DFT results

Formula; Symmetry; Functional; Remark; Energy relative to the C2/m ordering with 71% unlike pairs [meV atom⁻¹]
orthorhombic YScInN3; Imm2, #44; HSE06 hybrid DFT; doubtful: it includes the strain energy of another functional's geometry; -13.99